First-principles data

## magnesium heptaboride (No. 74)
DFT (r2SCAN) results
formation energy from the elements: -0.16 eV atom⁻¹

## Li₁₂MnO₇ (No. 62)
r²SCAN+U results
formation energy from the elements: -2.01 eV atom⁻¹

## MnFeAl3Si (P42/mnm), no spin
DFT (r2SCAN) results
formation energy from the elements: -0.23 eV atom⁻¹

## Tl₄TiO₄ (No. 2)
DFT (r2SCAN) results
formation energy from the elements: -1.56 eV atom⁻¹

## TeO2 (Pnma)
r²SCAN+D4 results
formation energy from the elements: -1.03 eV atom⁻¹
experiment: TeO2 (P41212): formation enthalpy = -77.3 kcal/mol (298 K)

## Mg₄NiMn₃O₈ (No. 21)
r²SCAN+U results
formation energy from the elements: -2.40 eV atom⁻¹

## HfWO₄ (No. 113)
DFT (r2SCAN) results
formation energy from the elements: -2.90 eV atom⁻¹

## CoGa₂VTe₆ (No. 10)
r²SCAN+rVV10 results
formation energy from the elements: -0.30 eV atom⁻¹

## Ta₄Fe₃Co₃Si₂ (No. 187)
DFT (r2SCAN) results
formation energy from the elements: -0.39 eV atom⁻¹

## Y2V3Ni (C2), no spin
DFT (r2SCAN) results
formation energy from the elements: 0.18 eV atom⁻¹

## SrV₃In₅ (No. 2)
DFT (r2SCAN) results
formation energy from the elements: -0.20 eV atom⁻¹

## LaPd₂VO₆ (No. 133)
DFT (r2SCAN) results
formation energy from the elements: -2.01 eV atom⁻¹

## Ni₂GaAlS₅ (No. 160)
r²SCAN+rVV10 results
formation energy from the elements: -0.79 eV atom⁻¹

## Fe4CoBe20Al5 (I-4)
DFT-PBEsol results
formation energy from the elements: -0.26 eV atom⁻¹

## Al₂Hf₃N₅ (No. 160)
DFT (r2SCAN) results
formation energy from the elements: -1.66 eV atom⁻¹

## CrCoIrPdPtZn3 (P4mm)
DFT (r2SCAN) results
formation energy from the elements: -0.36 eV atom⁻¹